Compound & Space group & System & Theory & Remark & Result \\
\hline
S$_3$Ta$_2$ & P2$_1$/m & - & r2SCAN meta-GGA & - & bulk modulus 95 GPa \\
Sc2Mg2Pd & I4/mmm & neutral Sc vacancy, Sc-rich & r2SCAN meta-GGA & - & formation energy 1.4 eV \\
molybdenum trichloride (MoCl$_3$) & P$\bar{3}$1c & (0001)-oriented surface & the study of adsorption in HSE06+D4 (starting from r2SCAN's structures) & - & E$_{ads}$ of CO (HSE06+D4) -0.09 eV \\
Hf$_3$Sb & I$\bar{4}$ & face: (1 1 0) & r2SCAN meta-GGA & - & minimum surface energy among terminations of the (110) plane 1.22 J/m^2 \\
HfTiC2 & R-3m & dilute W solute & r2SCAN meta-GGA & - & dissolution energy of tungsten -0.83 eV; solution enthalpy ΔH$_{sol}$ of W at the solid solubility limit -0.20 eV; W impurity relaxation volume Ω$_{rel}$ -0.9 Å3 \\
Li$_6$Mn$_9$O$_{20}$ & P$\bar{1}$ & neutral O vacancy (VO), O-rich conditions & r2SCAN+U & - & formation energy 2.5 eV \\
CaHf$_7$O$_{16}$Sr & R3 & - & r2SCAN meta-GGA & - & average volume per atom 12 Å^3/atom \\
Se$_5$V & P$\bar{1}$ & - & r2SCAN+rVV10 & - & D$_{calc}$ 5.01 g/cc; cohesive energy (E$_{coh}$) 3.47 eV atom⁻¹ \\
silver tungstate (Ag$_2$WO$_4$) & P$\bar{1}$ & element: W & r2SCAN meta-GGA & - & average screening-induced shift of the tungsten 4f7/2 level 1.26 eV \\
ZrTi4N6 & Cmcm & interstitial Si & r2SCAN meta-GGA & - & binding energy (BE) of one additional Si atom -0.44 eV; volume occupied by a single inserted Si atom 9.9 Å3; change in the cell's net magnetic moment due to a single silicon interstitial 0.00 Bohr magnetons \\
Ba2NbF8 & Pnma & - & r2SCAN meta-GGA & - & calculated band gap E$_g$ 1.9 eV \\
CuGaTe$_4$Zn$_2$ (001) surface & I$\bar{4}$2m & slab: large & the study of adsorption in HSE06+D4 (starting from r2SCAN's structures) & - & E$_{ads}$ of CO (HSE06+D4) -0.26 eV \\
Al$_8$B$_{16}$Bi$_7$FeO$_{48}$ (010) surface & C2 & - & r2SCAN meta-GGA & may be polar & surface energy per unit area 0.9 J/m^2 \\
Mn$_2$RhTi$_3$ & P4/mmm & - & r2SCAN meta-GGA & - & net magnetic moment μ 0.1 μB/atom \\
Ga$_2$OSc$_6$ & P$\bar{3}$m1 & - & r2SCAN+rVV10 & - & D$_{calc}$ 4.28 g/cc; E$_{compound}$ − E$_{competing}$ phases 15 meV per atom; cohesive energy (E$_{coh}$) 4.90 eV atom⁻¹; D(E$_F$) 0.52 per eV per atom \\
La8Sn5Bi & I-4 & (301) surface & r2SCAN+rVV10 & - & surface energy per unit area 1.1 J/m^2 \\
MnO2 & I4/m & - & r2SCAN+U+rVV10 & - & net magnetic moment μ 0.0 μB/atom \\
SrNiGe3 & I4mm & (112) surface, no spin & r2SCAN meta-GGA & - & surface energy per unit area 0.8 J/m^2 \\
Zr3TiO8 & I-42m & - & DD-r2SCANH with spin-orbit coupling & - & DD-r2SCANH minimum direct gap minus fundamental gap 0.10 eV \\
calcium thiogallate (CaGa$_2$S$_4$) & Imma & - & r2SCAN meta-GGA & - & net magnetic moment μ 0.0 μB/atom \\
AsCu$_{16}$N$_{32}$P$_{15}$ & I$\bar{4}$ & - & r2SCANh & - & net magnetic moment μ 0.0 μB/atom \\
C$_2$HoMo (101) surface & Pnma & - & r2SCAN meta-GGA & - & E$_{ads}$(H) from r2SCAN -1.16 eV; ΔE_OH* (r2SCAN) -2.877 eV; r²SCAN adsorption energy difference ΔE_H − ΔE_OH 1.71 eV \\
BMg$_2$Pt$_6$ & P4/mmm & - & r2SCAN meta-GGA & - & average volume per atom 15 Å^3/atom \\
K$_4$O$_{12}$Si$_3$Sn$_2$ & R$\bar{3}$c & - & r2SCAN meta-GGA & - & D$_{calc}$ 3.95 g/cc; E$_{compound}$ − E$_{competing}$ phases 24 meV per atom; cohesive energy (E$_{coh}$) 5.19 eV atom⁻¹ \\
beta-nickel pyroarsenate & C2/m & - & r2SCAN meta-GGA & - & D$_{calc}$ 4.97 g/cc; E$_{compound}$ − E$_{competing}$ phases 38 meV per atom; cohesive energy (E$_{coh}$) 4.45 eV atom⁻¹ \\
α-O$_4$Sr$_2$V & - & - & HSEsol & - & net magnetic moment μ 0.0 μB/atom \\
Hf3GeO8 & I-42m & - & r2SCAN, with faces that a learned potential relaxed and DFT didn't & - & E$_f$ (5 nm NP, from slabs relaxed by MLIP, not DFT) -3.147 eV atom⁻¹ \\
Ir$_2$Si$_2$Y & I4/mmm & - & r2SCAN meta-GGA & - & D$_{calc}$ 10.73 g/cc; E$_{compound}$ − E$_{competing}$ phases -95 meV per atom; cohesive energy (E$_{coh}$) 6.71 eV atom⁻¹; D(E$_F$) 0.35 per eV per atom \\
CdGa10O16 & R3m & - & r2SCAN meta-GGA & - & D$_{calc}$ 6.11 g/cc; E$_{compound}$ − E$_{competing}$ phases 27 meV per atom; cohesive energy (E$_{coh}$) 4.74 eV atom⁻¹ \\
Mg$_3$Te$_4$Zn & P$\bar{4}$3m & - & r2SCAN meta-GGA & - & D$_{calc}$ 4.15 g/cc; E$_{compound}$ − E$_{competing}$ phases 15 meV per atom; cohesive energy (E$_{coh}$) 2.88 eV atom⁻¹ \\
In$_2$SSn & I$\bar{4}$2d & - & QSGW & - & calculated band gap E$_g$ 0.2 eV \\
B20 ruthenium monosilicide & - & Li at an interstitial site ($\mathrm{Li_{i}}$) & r2SCAN, against HSE06's band edges & - & donor ionisation energy (E$_C$ − E$_D$) 0.09 eV; deepest defect level measured from the nearest band edge 0.09 eV \\